Computed values

Within PBEsol, rhombohedral ScGaCO in R-3m, rhombohedral is found to have an elastic stiffness c13 of 99.69 GPa, an elastic stiffness c33 of 293.2 GPa, an elastic stiffness c44 of 88.38 GPa, a Hill-averaged Poisson ratio of 0.242, a polycrystalline longitudinal elastic wave velocity v_l of 8.010 km/s and a transverse wave speed c_T in a polycrystalline solid of 4.671 km/s.
antifluorite lithia was studied in PBEsol, where its calculated direct band gap equals 5.329 eV.
hexagonal TiAuIn in P63/mmc, hexagonal was studied in PBEsol, where its D(E) averaged from about 0.2 eV below to about 0.2 eV above E_F equals 0.937 states/eV per atom, its Hill-averaged shear modulus G_H equals 46.14 GPa, its E_Hill equals 123.8 GPa, its elastic stiffness c11 equals 217.0 GPa, its elastic stiffness c12 equals 131.9 GPa and its elastic stiffness c13 equals 72.65 GPa.
triclinic Ag2Zn2AlGaTe6 in P1, triclinic (at a pressure of 3 GPa) was studied in r2SCAN, where its volume per atom equals 28.4 Å³/atom.